DFT results

- triclinic BaSr$_2$(O$_2$)$_3$ in P-1: r2SCAN net moment 0.00 μB/atom
- monoclinic KNiCr$_4$S$_8$ (potassium nickel chromium sulfide) in C2/m: r2SCAN (remark: the magnetic order is undecided) net moment 0.00 μB/atom